formula; symmetry; system; method; remark; result
AsGa₅In₃P₇; Pmm2, No. 25; Pb-on-Ga substitution (site 4 of 5), 1 in 10; r2SCAN; doubtful; substitution energy 1.96 eV
Al₃Ga₂ (101̄1) surface; R3̄m, No. 166; 10.0 Å film; PBEsol; -; density of states within about 0.2 eV of the Fermi level 0.421 states/eV per atom
Pb₃S₂Se (100) surface; Immm, No. 71; 4.2 Å film; optPBE-vdW; -; ionization energy 4.94 eV
CaCd₂Cu₉; -; (100) thin film, about 8 Å thick; r2SCAN; -; work function 4.41 eV
F₄MgPd; -; (010) thin film, about 13 Å thick ({110} on the underlying tetragonal axes), with H for the outermost F; HSE06; -; work function 6.09 eV
ε-In₂S₃ (101̄0) surface; -; 3.8 Å film; HSE06; -; surface energy 0.13 J/m²
Cr₃V₃W₂; R3̄m, No. 166; -; MACE-MPA-0 (machine-learned potential); -; "transverse speed of sound in a polycrystal 3.126 km/s; elastic Debye temperature 437.7 K"
AlO₆Sc₂Y; R3, No. 146; -; HSE06; -; "lattice constant a 5.295 Å; lattice constant c 14.14 Å"
AgBa₂In₃Sn₄; P4̄m2, No. 115; neutral Ag-on-In antisite defect (5-fold site), 30-atom cell; r2SCAN; -; density of states within about 0.4 eV of the Fermi level 0.330 states/eV per atom
lithium azide (LiN3); C2/m; (010) surface, 11.5 Å film; HISS; -; calculated band gap 5.68 eV
CuTe₃TiTl; P1̄, No. 2; neutral Tl-on-Te antisite defect (next to 3 Ti), 36-atom cell, from the pure elements; LDA; doubtful: it includes the strain energy of another functional's geometry; formation energy 1.64 eV
AuCu₂La₂; P4/mbm, No. 127; -; HSE06; -; density of states within about 0.4 eV of the Fermi level 0.614 states/eV per atom
La3Pt2NiZnSn2; Amm2; (010) surface, 6.5 Å film; HSEsol; -; density of states within about 0.2 eV of the Fermi level 0.451 states/eV per atom
CuGaO₄Si; I2₁2₁2₁, No. 24; neutral F interstitial, 28-atom cell, from the pure elements; r2SCAN; -; formation energy -2.56 eV
CdMgO₃Zn; P6₃mc, No. 186; neutral missing Zn atom, 48-atom cell, from the pure elements; SCAN+rVV10; doubtful: it includes the strain energy of another functional's geometry; formation energy 6.29 eV
Ga2TeSe; P3m1; sheet, 3 layers; r²SCAN+D3(BJ); doubtful; ionization energy 4.67 eV